Simulation summary

| crystal | space group | system | method | remark | total magnetic moment per atom [Bohr magnetons per atom] |
|---|---|---|---|---|---|
| MoRh2Co | I4/mmm | (100) slab, 5.6 Å film | r2SCAN+rVV10 | - | 0.6 |
| FeCo5Ga4 | P4/mmm | - | DFT (r2SCAN) | doubtful | 0.6 |
| FePbO3 | R-3 | - | rVV10 | - | 0.4 |
| D019 MoCo3 | - | (0001) slab, 6.0 Å film | DFT (PBEsol) | - | 0.4 |
| FeB4 (iron tetraboride) | P63/mmc | - | hybrid DFT (HSE06) | - | 0.4 |
| SrMnSi | - | (100) slab, about 10 Å thick (on the ordered crystal's own axes), with La for the outermost Sr | hybrid DFT (HSE06) | - | 0.9 |
| Co3NiSiGe | Pmn21 | (100) slab, 7.4 Å film | hybrid DFT (HSE06) | - | 0.9 |
| Mn5Fe2Ni3 | P4/mmm | - | AM05 | - | 1.9 |